Task: estimate the r2SCAN+U result for Ra₂UHfO₆ in Fm3̄m.
Answer: n-type DOS effective mass 6.1 mₑ, 300 K effective density of conduction-band states NC 3.8e+20 per cm³, energy offset of the next same-spin conduction band 0.00 eV, mh* 6.1 mₑ, hole DOS mass mdh 5.5 mₑ and effective density of states in the valence band at 300 K 3.3e+20 per cm³

Task: estimate the r2SCAN meta-GGA result for K₂Hg(SO₄)₂ in R3̄m.
Answer: n-type DOS effective mass 0.62 mₑ, 300 K effective density of conduction-band states NC 1.2e+19 per cm³, mh* 4.2 mₑ, hole DOS mass mdh 8.0 mₑ, effective density of states in the valence band at 300 K 5.6e+20 per cm³ and energy spacing of the two uppermost valence bands 0.00 eV